Simulation summary

Within rev-vdW-DF2, Ge(OEt)4 adsorbed on bare Cu(111) (intact molecule, surface coverage 0.67 nm^-2) (remark: the same calculation in r2SCAN+rVV10 missed its lab check; at best metastable, as a reacted form is lower in r2SCAN+rVV10) is found to have an adsorption energy (negative if bound) of -1.13 eV.

Within PBE0-D3(BJ) on r2SCAN+rVV10 geometries, one HCl molecule in hydrogenated amorphous silicon carbide (SiC:H) with 42% H (modelled as Si40C44H60) (remark: not checked against measurements; the glass is a bond-switching model; for the intact gas, which may also react with the glass; in some cells a lower path may be missing, or the gas reacts beyond the saddle) is found to have a barrier to permeation (highest point of the easiest path through the glass, relative to the free gas, median over 5 cells) of 1.99 eV and a barrier to diffusion (highest point of the easiest path through the glass, relative to the lowest site, median over 5 cells) of 2.04 eV.